Calculations on La3Cu3Si [C2/m] with r2SCAN yield a states at the Fermi level per eV per atom of its element (La 5d) of 0.96, a states at the Fermi level per eV per atom of its element (La 4f) of 0.091, a states at the Fermi level per eV per atom of its element (Cu 3d) of 0.078 and a states at the Fermi level per eV per atom of its element (Si 3p) of 0.34. With r2SCAN, we obtain for Ti2VAu [Ama2] a states at the Fermi level per eV per atom of its element (Ti 3d) of 0.70, a states at the Fermi level per eV per atom of its element (V 3d) of 0.66 and a states at the Fermi level per eV per atom of its element (Au 5d) of 0.084. Calculations on BaPd₅Ga₃ [No. 63] with r2SCAN yield a states at the Fermi level per eV per atom of its element (Ba 5d) of 0.49, a states at the Fermi level per eV per atom of its element (Pd 4d) of 0.22, a states at the Fermi level per eV per atom of its element (Ga 4s) of 0.070 and a states at the Fermi level per eV per atom of its element (Ga 4p) of 0.53. Calculations on Ti₄GeAsN₂ [No. 187] with r2SCAN yield a states at the Fermi level per eV per atom of its element (Ti 3d) of 0.74, a states at the Fermi level per eV per atom of its element (Ge 4s) of 0.022, a states at the Fermi level per eV per atom of its element (Ge 4p) of 0.25, a states at the Fermi level per eV per atom of its element (As 4s) of 0.012, a states at the Fermi level per eV per atom of its element (As 4p) of 0.073 and a states at the Fermi level per eV per atom of its element (N 2p) of 0.048. Calculations on CrPd₁₂Al₃ [No. 123] with r2SCAN yield a states at the Fermi level per eV per atom of its element (Cr 3d) of 0.95, a states at the Fermi level per eV per atom of its element (Pd 4d) of 0.74 and a states at the Fermi level per eV per atom of its element (Al 3p) of 0.13. Calculations on AcNiZn [No. 187] with r2SCAN yield a states at the Fermi level per eV per atom of its element (Ac 6d) of 0.76, a states at the Fermi level per eV per atom of its element (Ac 5f) of 0.14, a states at the Fermi level per eV per atom of its element (Ni 3d) of 0.40 and a states at the Fermi level per eV per atom of its element (Zn 3d) of 0.008. Calculations on U2In3Sn3 [Pmmm] with r2SCAN yield a states at the Fermi level per eV per atom of its element (U 6d) of 0.39, a states at the Fermi level per eV per atom of its element (U 5f) of 0.86, a states at the Fermi level per eV per atom of its element (In 5s) of 0.090, a states at the Fermi level per eV per atom of its element (In 5p) of 0.23, a states at the Fermi level per eV per atom of its element (Sn 5s) of 0.058 and a states at the Fermi level per eV per atom of its element (Sn 5p) of 0.26. Calculations on HfTi₂Ni₂ [No. 127] with r2SCAN yield a states at the Fermi level per eV per atom of its element (Hf 5d) of 1.03, a states at the Fermi level per eV per atom of its element (Ti 3d) of 0.97 and a states at the Fermi level per eV per atom of its element (Ni 3d) of 0.42.